{"compound": "calcium ferrite-type SrIn2O4", "method": "Boltzmann equation in r2SCAN", "fraction of the phonon thermal conductivity carried by interband tunneling at room temperature (r2SCAN BTE) [%]": 6.04, "ratio of largest to smallest principal lattice thermal conductivity at room temperature from the phonon Boltzmann equation at the r²SCAN level": 2.03, "lowest directional κ_L at room temperature (r2SCAN, phonon BTE) [W/mK]": 5.19, "average phonon broadening relative to mode frequency at room temperature from the BTE with the r2SCAN functional [%]": 2.05, "directionally averaged lattice thermal conductivity κ_L at room temperature from the r2SCAN phonon BTE [W/mK]": 7.12, "direction-averaged κ_L (r2SCAN, 300 K, 20 nm grains) [W/mK]": 3.19}